formula & symmetry & case & method & remark & result & measured \\
\hline
LaYTe$_6$ & Amm2, #38 & biaxially strained by -0.5% in the (001) plane & DFT (LDA) & - & mean atomic volume 29.8 Å3/atom & - \\
GaTe & - & sheet & HSE06@PBE & - & computed E$_g$ (direct) 2.081 eV & - \\
B2 TiCo & Pm-3m & - & AM05 & doubtful & density of states within about 0.2 eV of the Fermi energy 1.351 states/eV per atom; avg. Fermi velocity v$_F$ 3.269 10⁵ m/s & - \\
TaTiC$_2$ & P4/mmm, #123 & uniaxial strain ε = +1.6% along [100] & DFT (LDA) & - & density of states within about 0.2 eV of the Fermi energy 0.300 states/eV per atom; avg. Fermi velocity v$_F$ 6.873 10⁵ m/s & - \\
cubic WO$_3$ & - & biaxially strained by -0.75% in the (001) plane & GW (G₀W₀@PBEsol) & - & computed E$_g$ (direct) 2.250 eV & unstrained WO3 (P21/c): smallest direct gap = 3.5 eV (direct optical gap, photoelectrochemical) \\
SnS & - & sheet & DFT (PBEsol) & - & EA 3.21 eV & - \\
PbCdSSe & P3m1, #156 & +1% [11$\bar{2}$0] uniaxial strain, lateral dimensions fixed & DFT (PBEsol) & doubtful & average electron effective mass 0.27 m_e & - \\
Nb3RuCN2 & I4mm & at 4 GPa & DFT (r2SCAN) & - & volume change -1.320 % & - \\